Computed values

PBEsol ΔSCF on r2SCAN+rVV10 geometries gives an F atom (bonded to C, and to Hf of the surface; one of 2 alike) of intact adsorbed CHF3 on bare monoclinic-phase HfO₂ (001) substrate (0.95 nm⁻² coverage) (remark: not checked against measurements; the surface is metastable, as it has a lower form; a bond of the surface opens) a F 1s core-electron binding energy shift (ΔCEBE) relative to F bound to C in an isolated CHF₃ molecule of 0.24 eV.